| formula | space group | system | functional | remark | result |
|---|---|---|---|---|---|
| InLiNbRh | F-43m, #216 | - | DFT (PBEsol) | - | V/N 15 A^3/atom |
| HfPd4Zn5 | P4/mmm, #123 | - | r2SCAN+SOC | - | N(E) within ~0.2 eV of EF 0.384 states/eV per atom |
| (1 0 0)-oriented AlMg2NaS4 surface | I-42m, #121 | 9.0 Å slab | DFT (PBEsol) | - | surface energy 0.8 J/m² |
| α-quartz SiO2 | P3221 | Li substituting for Si, 16.7% Li | hybrid DFT (HSE06) | - | total spin magnetic moment of the cell 3 Bohr magnetons; largest on-site spin moment 0.652 Bohr magnetons |
| (11-20)-oriented NaPrS2 surface | R-3m, #166 | 4.1 Å slab | DFT (PBEsol) | - | conduction band minimum below the vacuum level 3.5 eV |
| (0 1 0)-oriented Cd2S5Zn3 surface | Cm, #8 | 5.8 Å slab | hybrid DFT (HSE06) | - | ionization energy 6.6 eV |
| hexagonal WSi2 | P6222 | Al substituting for W, 1 in 9 | DFT (PBEsol) | - | ΔE_sub 2.9 eV |
| Al2AsIn3Sb4 | C2, #5 | phosphorus replacing antimony (PSb) (site 3 of 4), 1 out of 12 | DFT-LDA | doubtful: it includes the strain energy of another functional's geometry | ΔE_sub -0.4 eV |
| AlBa2PPt6 | R-3m, #166 | - | r2SCAN+SOC | doubtful: it includes the strain energy of another functional's geometry | enthalpy of formation -0.9 eV per atom |
| Ga4SSe2Te | P2/m, #10 | - | rev-vdW-DF2 | - | enthalpy of formation -0.5 eV per atom |
| RhV2W | P4/mmm, #123 | - | hybrid DFT (HSE06) | doubtful: it includes the strain energy of another functional's geometry | enthalpy of formation -0.3 eV per atom |
| AlGe4La2Zn3 | C222, #21 | nickel replacing germanium (NiGe) (site 1 of 3), 1 out of 12 | SOGGA | doubtful: it includes the strain energy of another functional's geometry | ΔE_sub -0.7 eV |
| ScNiSn | P-62m | (10-10) surface, 18.5 Å film | DFT (PBEsol) | - | surface energy 1.6 J/m² |
| (0 0 1)-oriented ScW surface | P4/nmm, #129 | 15.0 Å slab | SOGGA | - | WF 3.0 eV |
| Sc6IrTe2 | P31m | Sn substituting for Ir, 1 in 6 | DFT (PBEsol) | - | N(E) within ~0.4 eV of EF 1.025 states/eV per atom |
| (0 1 0)-oriented C2TiV2 surface | Immm, #71 | 8.0 Å slab | DFT-LDA | - | WF 4.4 eV |
| (1 0 0)-oriented FeTi4 surface | I4/m, #87 | 3.5 Å slab | DFT (r2SCAN) | - | WF 3.4 eV |
| Ga2SeS | - | I substituting for Se in a sheet, 1 in 8 | hybrid DFT (HSE06) | doubtful | conduction band minimum below the vacuum level 3.9 eV |
| ScHfN2 | P63/mmc | neutral N vacancy, 32-atom cell | DFT (PBEsol) | - | N(E) within ~0.4 eV of EF 0.282 states/eV per atom |
| AuNbTi | P4/nmm, #129 | neutral gold antisite on the niobium site (AuNb), 24-atom host supercell | BEEF-vdW | - | N(E) within ~0.4 eV of EF 0.835 states/eV per atom |
| (1 0 0)-oriented AlLaPtSi2 surface | I4mm, #107 | 8.7 Å slab | BEEF-vdW | doubtful: it includes the strain energy of another functional's geometry | surface energy 1.1 J/m² |
| MoReS4 | C2/m, #12 | - | MACE-MPA-0 (machine-learned potential) | doubtful: it includes the strain energy of another functional's geometry | enthalpy of formation -0.6 eV per atom |
| Al6Cu2RuW | C2, #5 | nickel replacing copper (NiCu) (14-fold site), 1 out of 6 | hybrid DFT (HSE06) | - | N(E) within ~0.4 eV of EF 0.349 states/eV per atom |
| Ru4Ti5W | P4/mmm, #123 | neutral titanium vacancy (VTi) (site 1 of 3), pure-element reservoirs, 40-atom supercell | DFT (PBEsol) | - | defect formation energy 4.4 eV |